A neutral missing Sn atom (V_Sn) in hexagonal La5Sn3Cl in P63/mcm (calculated in a cell of 36 atoms) was studied in r²SCAN, where its mean outward shift of the defect site's first shell of neighbours equals 0.026 Å and its largest shift of a host atom equals 0.138 Å.

Within r²SCAN, neutral antisite Pt on the Bi sublattice (Pt_Bi) in tetragonal Pt5SiBi in P4/mmm (calculated in a cell of 28 atoms) is found to have a mean outward shift of the defect site's first shell of neighbours of -0.071 Å and a largest shift of a host atom of 0.082 Å.

Within r²SCAN, a neutral missing Al atom (V_Al) (12-fold site) in orthorhombic CaMn4Al8 in Immm (calculated in a cell of 26 atoms) (remark: doubtful) is found to have a mean outward shift of the defect site's first shell of neighbours of -0.024 Å and a largest shift of a host atom of 0.083 Å.

A neutral Bi-on-Au antisite (site 2 of 4) in Au8Cu4Bi in C2/m (26-atom cell) was studied in r²SCAN, where its mean outward shift of the defect site's first shell of neighbours equals 0.080 Å and its largest shift of a host atom equals 0.258 Å.

Neutral antisite Sr on the Ac sublattice (Sr_Ac) in tetragonal SrAc2S2H4 in I4/mmm (calculated in a cell of 45 atoms) was studied in r²SCAN, where its mean outward shift of the defect site's first shell of neighbours equals 0.102 Å and its largest shift of a host atom equals 0.106 Å.

A neutral Sc-on-Ru antisite in ScNbRuRh in F-43m (32-atom cell) was studied in r²SCAN, where its mean outward shift of the defect site's first shell of neighbours equals 0.070 Å and its largest shift of a host atom equals 0.079 Å.

A neutral missing Sn atom (V_Sn) in orthorhombic Sc5Ga2Sn in Fmmm (calculated in a cell of 32 atoms) was studied in r²SCAN, where its mean outward shift of the defect site's first shell of neighbours equals 0.018 Å and its largest shift of a host atom equals 0.040 Å.

Neutral antisite Ti on the Nb sublattice (Ti_Nb) (site 3 of 3) in trigonal Nb3TiC2Sn2 in P3m1 (calculated in a cell of 32 atoms) was studied in r²SCAN, where its mean outward shift of the defect site's first shell of neighbours equals -0.034 Å and its largest shift of a host atom equals 0.034 Å.

A neutral missing Ga atom (V_Ga) (site 5 of 8) in rhombohedral Ga4P3As in R3m (calculated in a cell of 48 atoms) was studied in r²SCAN, where its mean outward shift of the defect site's first shell of neighbours equals -0.090 Å and its largest shift of a host atom equals 0.122 Å.

A neutral missing S atom (V_S) (site 2 of 4) in orthorhombic TaNb2ReS8 in Imm2 (calculated in a cell of 24 atoms) was studied in r²SCAN+rVV10, where its mean outward shift of the defect site's first shell of neighbours equals 0.142 Å and its largest shift of a host atom equals 0.358 Å.

Neutral antisite vanadium on the Cr sublattice in cubic VCr4Al in F-43m (calculated in a cell of 24 atoms) was studied in r²SCAN, where its mean outward shift of the defect site's first shell of neighbours equals 0.019 Å and its largest shift of a host atom equals 0.021 Å.

Within r²SCAN, a neutral Ta vacancy (next to 3 C and 3 N) in Ta2CN in P-3m1 (32-atom cell) is found to have a mean outward shift of the defect site's first shell of neighbours of 0.075 Å and a largest shift of a host atom of 0.236 Å.